Within HSE03, the (100) surface of URh2Ge2 [P4/nmm] (6.2 Å film) (remark: not the ground state; doubtful: it includes the strain energy of another functional's geometry) is found to have a surface energy of 1.51 J/m².

Within r2SCAN, the (110) surface of Y5Ru4Ni [#123] (9.5 Å thick film) is found to have a surface energy of 1.66 J/m².

Within MACE-MPA-0 (machine-learned potential), the (010) surface of ScTiGe4 [#38] (5.6 Å thick film) (remark: doubtful: the cell's symmetry or starting geometry may have kept it from a lower structure) is found to have a surface energy of 1.41 J/m².

The (10-10) surface of Y3Pd2Zn [#164] (12.8 Å thick film) was studied in PET-MAD-S 1.6 (machine-learned potential), where its surface energy equals 1.22 J/m².

The (110) surface of Ti4TaAl5 [P2/m] (10.3 Å film) was studied in r2SCAN, where its surface energy equals 2.22 J/m².

Within PBEsol, the (101) surface of Ti3Ru2 [#123] (6.0 Å thick film) is found to have a surface energy of 2.87 J/m².

The (010) surface of ordered In0.6Al0.4P0.6Sb0.4 [#8] (6.3 Å thick film) was studied in PBEsol, where its surface energy equals 0.65 J/m².

Within EAM (force field), the (110) surface of Ti2Ag5 [#139] (4.1 Å thick film) is found to have a surface energy of 1.13 J/m².

The (10-10) surface of PdNiSn2 [P-3m1] (13.9 Å film) was studied in PBEsol, where its surface energy equals 1.17 J/m².

Within HSEsol, the (110) surface of ordered CoGa0.8Al0.2 [#123] (8.0 Å thick film) (remark: doubtful: it includes the strain energy of another functional's geometry) is found to have a surface energy of 2.16 J/m².

Within PBEsol, the (10-10) surface of delafossite AgAlO2 [#166] (5.0 Å thick film) is found to have a surface energy of 1.65 J/m².

Within MACE-MPA-0 (machine-learned potential), the (110) surface of In3As2Sb [#36] (13.0 Å thick film) is found to have a surface energy of 0.39 J/m².

The (010) surface of Ni2GaS3 [Cc] (10.8 Å film) was studied in r²SCAN+rVV10, where its surface energy equals 0.80 J/m².

Within r2SCAN, the (0001) surface of Sc4Pt2Ag [#166] (14.8 Å thick film) is found to have a surface energy of 1.10 J/m².

Within r2SCAN, the (111) surface of Y6Al2O [#225] (16.4 Å thick film) is found to have a surface energy of 1.15 J/m².

Within PBEsol, the (001) surface of CaIrInGa2Al [Pmma] (14.2 Å film) is found to have a surface energy of 1.06 J/m².

The (100) surface of Mg3Ge2 [#96] (5.3 Å thick film) was studied in HSE06 (remark: doubtful: it includes the strain energy of another functional's geometry), where its surface energy equals 0.70 J/m².

Within SevenNet-l3i5 (machine-learned potential), the (010) surface of Cs2Cd2SnTe4 [#12] (4.6 Å thick film) is found to have a surface energy of 0.14 J/m².

The (110) surface of Ti2Ru3Ni2Al3 [#99] (8.5 Å thick film) was studied in r²SCAN+rVV10 (remark: doubtful: it includes the strain energy of another functional's geometry), where its surface energy equals 2.50 J/m².

Within EAM (force field), the (110) surface of Ti3Fe2Pd [#123] (6.1 Å thick film) is found to have a surface energy of 1.68 J/m².

The (110) surface of ScPd2Ga [Fm-3m] (20.0 Å film) was studied in HSE06 (remark: doubtful: it includes the strain energy of another functional's geometry), where its surface energy equals 1.26 J/m².

Within HSE06, the (101) surface of Ca3W2N6 [#139] (3.8 Å thick film) (remark: doubtful: it includes the strain energy of another functional's geometry) is found to have a surface energy of 0.88 J/m².

Within PBEsol, the (110) surface of RuPdGa2 [#225] (10.7 Å thick film) is found to have a surface energy of 1.34 J/m².

The (10-10) surface of Sc2Fe3Si [#194] (4.2 Å thick film) was studied in HSE06 (remark: doubtful: it includes the strain energy of another functional's geometry), where its surface energy equals 1.66 J/m².